First-principles data

Crystal; Case; Method; ρ₀λ figure of merit in the constant-mean-free-path approximation [×10⁻¹⁶ Ω m²]
L12 YTl3; r2SCAN structure; DFT-PBEsol; 11.7